When gaseous Si(nPr)(NMe2)3 is calculated with PBE0-D3(BJ), the d_Si-C (central atom-ligand bond) is 1.876 angstrom, the d_Si-N (central atom-ligand bond) is 1.727 angstrom, the IAO partial charge of the central Si atom is 1.41 e and the net atomic charge of the central silicon atom by Bader partitioning is 3.07 e. When the first transition state in the aqueous cleavage of the Si-C bond of Si(NH2)3-CH2SiH3 (a cluster model of SiCN) by OH⁻ (3 further explicit waters, etchant at 1 mol/L, associative path; at this point: Si-O forms) is calculated with B3LYP-D4/C-PCM, the r(Si–C_leaving) is 1.889 angstrom, the imaginary frequency magnitude is 145 cm-1, the bond-forming Si–O distance is 2.378 angstrom and the forming bond–leaving group bond angle is 84 °. We ran B3LYP-D4/C-PCM on the third transition state in the aqueous cleavage of the Si-C bond of Si(OSiH3)(OH)2-CH3 (a cluster model of a low-k organosilicate) by water (3 further explicit waters, in pure water, associative path; at this point: Si-C breaks and 2 H transfers) and found that its r(Si–C_leaving) is 2.296 angstrom and its imaginary frequency magnitude is 1204 cm-1. We ran B3LYP-D4/C-PCM on the first transition state in the aqueous cleavage of the Si-C bond of Si(OSiH3)2(OH)-CH3 (a cluster model of a low-k organosilicate) by F⁻ (3 further explicit waters, etchant at 1 mol/L, associative path; at this point: Si-F forms) and found that its r(Si–C_leaving) is 1.855 angstrom, its imaginary frequency magnitude is 129 cm-1, its bond-forming Si–F distance is 2.233 angstrom and its forming bond–leaving group bond angle is 84 °. We ran ωB97X-D3(BJ) on gaseous SiMe(NH2)3⁺ (doublet, cation of: triamino(methyl)silane) and found that its R_Si–C is 1.828 angstrom, its shortest Si–N bond length (central atom to ligand) is 1.672 angstrom, its maximum Si–N distance (central atom to ligand) is 1.764 angstrom, its narrowest C–Si–N angle is 112 °, its largest C–Si–N bond angle is 117 ° and its narrowest N–Si–N angle is 88 °. We ran ωB97X-D3(BJ) on the gas-phase insertion Si(CH3)3(N(CH3)2) + SiH2 → CH3N(CH3)Si(CH3)2SiH2CH3 and found that its length of the first reactant's silicon–carbon bond undergoing reaction is 1.87 angstrom, its MBO of the reacting Si–C bond in reactant 1 is 1.13 and its Hirshfeld partial charge on the Si atom of the first reactant is 0.41 e. We ran ωB97X-D3(BJ) on the reaction Co(CH2CHCH2)(CO)3(g) + SiH3N(CH3)2(g) → Co(N(CH3)2)(CO)3(g) + SiH3CH2CHCH2(g) (ligand exchange) and found that its newly formed Si–C bond distance in product 2 is 1.88 angstrom, its Mayer bond order (MBO) of the newly formed Si–C bond in the second product is 1.03 and its net charge on Si in the second product from Hirshfeld population analysis is 0.31 e. When the transition state in the aqueous cleavage of the Si-C bond of Si(OSiH3)3-CH3 (a cluster model of a low-k organosilicate) by acid hydrolysis with H3O⁺ (3 further explicit waters, etchant at 1 mol/L, direct path with no adduct; at this point: Si-O forms, Si-C breaks and 3 H transfers) is calculated with B3LYP-D4/C-PCM, the r(Si–C_leaving) is 1.985 angstrom, the imaginary frequency magnitude is 340 cm-1, the bond-forming Si–O distance is 3.105 angstrom and the forming bond–leaving group bond angle is 175 °. We ran B3LYP-D4/C-PCM on the first transition state in the aqueous cleavage of the Si-C bond of Si(OSiH3)3-CH3 (a cluster model of a low-k organosilicate) by water (3 further explicit waters, in pure water, associative path; at this point: Si-O forms and 2 H transfers) and found that its r(Si–C_leaving) is 1.883 angstrom, its imaginary frequency magnitude is 386 cm-1, its bond-forming Si–O distance is 1.824 angstrom and its forming bond–leaving group bond angle is 90 °. We ran ωB97X-D3(BJ) on the transition state of the gas-phase ligand exchange Pt(CH3)2(cod) + Si2H6 → PtH(CH3)(cod) + CH3SiH2SiH3 (singlet path, step 1 of 2; cod: 1,5-cyclooctadiene) and found that its Si–C distance (bond formed in the reaction) is 3.06 angstrom and its silicon-carbon bond order from Mayer analysis for the bond that the reaction forms is 0.04. We ran ωB97X-D3(BJ) on gaseous SiMe(NC4H8)⁻ (doublet, anion of: methyl(pyrrolidino)silicon) (remark: more diffuse functions might bind the anion more; the ion is at best metastable) and found that its Si–C interatomic distance (central atom to ligand) is 1.951 angstrom, its R_Si–N is 1.811 angstrom and its C–Si–N angle is 97 °. We ran B3LYP-D4/C-PCM on the intermediate in the aqueous cleavage of the Si-C bond of Si(OSiH3)(OH)2-CH3 (a cluster model of a low-k organosilicate) by acid hydrolysis with H3O⁺ (3 further explicit waters, etchant at 1 mol/L, dissociative path; at this point: with the bond broken and nothing in its place) and found that its r(Si–C_leaving) is 2.862 angstrom.